Calculated properties

Compound & System & Functional & Remark & TS energy vs. gas-phase reactant [eV] \\
\hline
reaction Rh(C2H4)2(acac)* → Rh(CH3C(O)CHC(CH2)O)(C2H4)2* + H* on Rh(111) precovered with 10.2 H per nm² & 1.57 nm² cell, acac: acetylacetonate & r2SCAN+rVV10//rev-vdW-DF2 & the same calculation in rev-vdW-DF2 missed its lab check on clean surfaces' barriers; any barrier to entering the layer is left out; the slab's lower magnetic state isn't used & -2.31 \\
conversion of adsorbed CH$_{3}$CH$_{2}$OH to adsorbed CH$_{3}$CHOH plus adsorbed hydrogen on Ru(0001) covered beforehand by 1.3 DMPD per nm² & 1.59 nm² cell, dmpd: 2,4-dimethylpentadienyl & rev-vdW-DF2 & this method missed its lab check on clean surfaces' barriers; any barrier to entering the layer is left out & -0.02 \\
reaction IrCp(CO)2* → IrCp(CO)* + CO* on Ir(111) precovered with 1.2 (Cp) per nm² & slab cell with a surface area of 1.61 nm² & r2SCAN+rVV10//rev-vdW-DF2 & the same calculation in rev-vdW-DF2 missed its lab check on clean surfaces' barriers & -3.42 \\
elementary step Mo(CH$_{2}$CHCH$_{2}$)$_{4}$* → Mo(CH$_{2}$CHCH$_{2}$)$_{3}$* + CH$_{2}$CHCH$_{2}$* over Mo(110) in the presence of 9.1 preadsorbed NH species per nm² & slab cell with a surface area of 1.75 nm² & optB88-vdW//rev-vdW-DF2 & the same calculation in rev-vdW-DF2 missed its lab check on clean surfaces' barriers; the layer has a lower arrangement that the search missed; any barrier to entering the layer is left out & -0.51 \\